{"compound": "SrZn2Al2", "space_group": "I4/mmm", "method": "r²SCAN with the coupling to phonons", "r2SCAN Sommerfeld coefficient [mJ/(mol K²)]": 5.49}
{"compound": "cubic LiSn4Se8", "space_group": "F-43m, cubic", "method": "r²SCAN with the coupling to phonons", "r2SCAN Sommerfeld coefficient [mJ/(mol K²)]": 9.44}
{"compound": "Li2HgCd", "space_group": "Fm-3m", "method": "r²SCAN with the coupling to phonons", "r2SCAN Sommerfeld coefficient [mJ/(mol K²)]": 4.42}
{"compound": "tetragonal Pt2HgCd", "space_group": "P4/mmm, tetragonal", "method": "r²SCAN with the coupling to phonons", "r2SCAN Sommerfeld coefficient [mJ/(mol K²)]": 3.04}
{"compound": "rhombohedral Y2P", "space_group": "R-3m, rhombohedral", "method": "r²SCAN with the coupling to phonons", "r2SCAN Sommerfeld coefficient [mJ/(mol K²)]": 9.32}
{"compound": "Li5Au8Sn3", "space_group": "Pm-3m", "method": "r²SCAN with the coupling to phonons", "r2SCAN Sommerfeld coefficient [mJ/(mol K²)]": 15.90}
{"compound": "tetragonal RuZn", "space_group": "P4/nmm, tetragonal", "method": "r²SCAN with the coupling to phonons", "r2SCAN Sommerfeld coefficient [mJ/(mol K²)]": 2.54}
{"compound": "CaIr2Si2", "space_group": "I4/mmm", "method": "r²SCAN with the coupling to phonons", "r2SCAN Sommerfeld coefficient [mJ/(mol K²)]": 3.60}
{"compound": "trigonal Ti5AlC3H", "space_group": "P3m1, trigonal", "method": "r²SCAN with the coupling to phonons", "r2SCAN Sommerfeld coefficient [mJ/(mol K²)]": 15.84}
{"compound": "CuAl2-type CuIn2", "method": "r²SCAN with the coupling to phonons", "r2SCAN Sommerfeld coefficient [mJ/(mol K²)]": 3.66}
{"compound": "orthorhombic Mg2IrH3", "space_group": "Fmmm, orthorhombic", "method": "r²SCAN with the coupling to phonons", "r2SCAN Sommerfeld coefficient [mJ/(mol K²)]": 1.58}
{"compound": "hexagonal LaPtPb", "space_group": "P-62m, hexagonal", "method": "r²SCAN with the coupling to phonons", "r2SCAN Sommerfeld coefficient [mJ/(mol K²)]": 4.34}
{"compound": "orthorhombic Li2RhH3", "space_group": "Immm, orthorhombic", "method": "r²SCAN with the coupling to phonons", "r2SCAN Sommerfeld coefficient [mJ/(mol K²)]": 2.53}
{"compound": "L12 Pt3Zn", "method": "r²SCAN with the coupling to phonons", "r2SCAN Sommerfeld coefficient [mJ/(mol K²)]": 13.78}
{"compound": "cubic Li2TlIn", "space_group": "Fm-3m, cubic", "method": "r²SCAN with the coupling to phonons", "r2SCAN Sommerfeld coefficient [mJ/(mol K²)]": 5.20}
{"compound": "perovskite CaPdH3", "space_group": "Pm-3m, cubic", "method": "r²SCAN with the coupling to phonons", "r2SCAN Sommerfeld coefficient [mJ/(mol K²)]": 1.91}
{"compound": "La2Au2Cd", "space_group": "P4/mbm", "method": "r²SCAN with the coupling to phonons", "r2SCAN Sommerfeld coefficient [mJ/(mol K²)]": 15.00}
{"compound": "ThIrSi", "space_group": "P63/mmc", "method": "r²SCAN with the coupling to phonons", "r2SCAN Sommerfeld coefficient [mJ/(mol K²)]": 21.67}
{"compound": "tetragonal CaH (calcium monohydride)", "space_group": "P4/nmm, tetragonal", "method": "r²SCAN with the coupling to phonons", "r2SCAN Sommerfeld coefficient [mJ/(mol K²)]": 2.46}
{"compound": "cubic HfAs", "space_group": "Fm-3m, cubic", "method": "r²SCAN with the coupling to phonons", "r2SCAN Sommerfeld coefficient [mJ/(mol K²)]": 4.49}
{"compound": "YScS2", "space_group": "P-6m2", "method": "r²SCAN with the coupling to phonons", "r2SCAN Sommerfeld coefficient [mJ/(mol K²)]": 3.94}
{"compound": "NaCaPtH6", "space_group": "F-43m", "method": "r²SCAN with the coupling to phonons", "r2SCAN Sommerfeld coefficient [mJ/(mol K²)]": 3.98}
{"compound": "Th2Pb", "space_group": "I4/mcm", "method": "r²SCAN with the coupling to phonons", "r2SCAN Sommerfeld coefficient [mJ/(mol K²)]": 6.76}
{"compound": "hexagonal ZrBeB", "space_group": "P-6m2, hexagonal", "method": "r²SCAN with the coupling to phonons", "r2SCAN Sommerfeld coefficient [mJ/(mol K²)]": 3.47}